orthorhombic KCuThS3 (Cmcm) / DD-r²SCANH with spin-orbit coupling / offset of the lowest direct gap above the band gap computed with DD-r²SCANH: 0.04 eV
rhombohedral Mg3BeS4 (R3m) / DD-r²SCANH / offset of the lowest direct gap above the band gap computed with DD-r²SCANH: 0.61 eV
trigonal YCuTe2 (P3m1) / DD-r²SCANH with spin-orbit coupling / offset of the lowest direct gap above the band gap computed with DD-r²SCANH: 0.90 eV
BaWSiN4 (P63) / DD-r²SCANH with spin-orbit coupling / offset of the lowest direct gap above the band gap computed with DD-r²SCANH: 0.09 eV